First-principles data

Calculations on NiPd3Cu2 in Cmmm (double counting: fixed, bands: r2scan, kelvin: 600) with r2SCAN+DMFT at 600 K with a fixed double counting, paramagnetic yield a gap in the paramagnetic DMFT spectral function of 0.0 eV, a maximum single-axis long-lived local moment of the paramagnetic phase from DMFT of 0.70 μ_B and a largest DMFT instantaneous local moment m_inst along the spin quantisation axis of 1.05 μ_B. With DFT (r2SCAN), we obtain for the (100) face of ScFe2Ir4Zn in P4/mmm a surface formation energy of 2.24 J/m^2. With DFT (r2SCAN), we obtain for La8Fe4Ti4GeAsP2N12 in Pmm2 a formation energy per atom of -1.47 eV/atom. Calculations on Ru3O8 in P21/c with DFT (r2SCAN) yield a mass density of 5.61 g/cm³, an energy relative to competing phases of 49 meV atom⁻¹ and an E_coh per atom of 4.72 eV/atom. Calculations on La2FeNi9 in Immm with DFT (r2SCAN) yield an average volume per atom of 14.2 Å³ per atom. Calculations on the (10-11) surface of Zr3Os3BeSi2 in P-62m with DFT (r2SCAN) yield a WF of 4.08 eV. With r2SCAN+rVV10, we obtain for CuAu2GeP2 in P-1 a formation energy per atom of -0.07 eV/atom. Calculations on Fe3Al2Si4 in Cmcm with DFT (r2SCAN) yield a formation energy per atom of -0.25 eV/atom. With r2SCAN+U, by a search for non-collinear orders, we obtain for Mo4TcO14 in R-3m a net moment μ_net with unconstrained spin directions of 0.00 μB per formula unit. Calculations on AuCr2SbO4 in R3 with r2SCAN+U+rVV10 yield an energy relative to competing phases of 32 meV atom⁻¹. Calculations on CaCr3O4 in Pm-3n with r2SCAN+U yield a magnetic moment per atom of 0.00 Bohr magnetons per atom. With DFT (r2SCAN), we obtain for In5Si2 in P-3m1 a formation energy per atom of 0.07 eV/atom.